First-principles data

compound & symmetry & case & method & N(E) within ~0.2 eV of E$_F$ [states/eV per atom] \\
\hline
Zn$_2$LaMg$_2$ & No. 139 & (100) facet, 6.5 Å thick & DFT-LDA & 0.916 \\